Q: What does r2SCAN+rVV10 give for CdAlMo$_8$Ge$_2$C$_4$ in Imm2 (remark: doubtful: it includes the strain energy of another functional's geometry)?
A: The mixing energy relative to Mo$_4$AlGeC$_2$ and Mo$_4$CdGeC$_2$ in the P-6m2 structure is 5.611 meV/atom.